Calculated properties

GFN1-xTB (tight binding) gives GeBi2Te4 (R-3m) (-1% biaxial strain in the (0001) plane) a strain energy of 1.041 meV/atom and an average of the two in-plane principal stresses (tension taken as positive) of -0.597 GPa.